Simulation summary

According to r2SCAN meta-GGA, boron monoarsenide (BAs) (F-43m) (in biaxial tension in (111), equal strains in the plane, free along its normal) has a strain along the plane normal under 0.8% biaxial strain of -0.2 %, a strain along the plane normal under 2% biaxial strain of -0.4 %, a strain along the plane normal under 4% biaxial strain of -0.7 %, a strain along the plane normal under 6% biaxial strain of -1.1 %, a strain along the plane normal under 8% biaxial strain of -1.4 % and a strain along the plane normal under 10% biaxial strain of -1.7 %.